The initial uptake of HfCl4 after the inhibitor butyltrihydroxysilane (100 Pa; a full layer wherever it stays) on bare tungsten(110) versus amorphous SiO$_{2}$, OH coverage 4.1 nm⁻² (precursor gas at 10 Pa) was studied in transition-state theory on optB88-vdW//r2SCAN+rVV10 (no better than guessing on published processes) (remark: r2SCAN+rVV10 missed its lab check on sticking probabilities; first steps on ideal surfaces, not a film's selectivity; one patch of a glass that a learned potential made; the limits are for a further step that takes 1 s or no time; the slab has a lower form; this approach missed its lab check on selectivity; uptake on SiO2 may be too high; uptake on W(110) is rough), where its lower limit of log10 of the uptake rate on W(110) over that on SiO2 (250 °C) equals -34.3, its lower limit of log10 of the uptake rate on W(110) over that on SiO2 (350 °C) equals -29.7, its upper limit of log10 of the uptake rate on W(110) over that on SiO2 (250 °C) equals -17.9 and its upper limit of log10 of the uptake rate on W(110) over that on SiO2 (350 °C) equals -15.8.